According to scattering in proportion to the density of states in r2SCAN with spin-orbit coupling, Na2AuBi (Cmcm) (temperature: 600) has a thermopower of the undoped material at 600 K with DOS-proportional scattering of -134 μV K⁻¹.

According to scattering in proportion to the density of states in r2SCAN with spin-orbit coupling, trigonal Li2ZrP2 (No. 164) (temperature: 600) has a thermopower of the undoped material at 600 K with DOS-proportional scattering of 47 μV K⁻¹.

According to scattering in proportion to the density of states in r2SCAN with spin-orbit coupling, Ti2CO2 (R-3m) (temperature: 600) has a thermopower of the undoped material at 600 K with DOS-proportional scattering of 422 μV K⁻¹.

According to scattering in proportion to the density of states in r2SCAN with spin-orbit coupling, rhombohedral Y2SiCl2 (No. 166) (temperature: 600) has a thermopower of the undoped material at 600 K with DOS-proportional scattering of -257 μV K⁻¹.

According to Boltzmann transport with scattering in proportion to the density of states (r2SCAN's bands fitted to HSE06's, with spin-orbit coupling), hexagonal PbTe (No. 194) (temperature: 600, bands: hse06) has a thermopower of the undoped material at 600 K with DOS-proportional scattering of -30 μV K⁻¹.

According to Boltzmann transport with scattering in proportion to the density of states (r2SCAN's bands fitted to HSE06's, with spin-orbit coupling), rhombohedral Y2GeCl2 (No. 166) (temperature: 600, bands: hse06) has a thermopower of the undoped material at 600 K with DOS-proportional scattering of -227 μV K⁻¹.